According to r2SCAN+U, Ruddlesden-Popper Cr2Sr3O7 (001) (I4/mmm, No. 139) has a NH3 adsorption energy at a metal or metalloid cation site of -0.55 eV.
At the DFT (r2SCAN) level, HfMgO3 (R3c, No. 161) shows an electron polaron level depth (E_CBM − ε_pol) of 1.34 eV, an E_ST (electron) of 0.48 eV and an energy gain from electron self-localization on a metal or metalloid atom of 0.48 eV.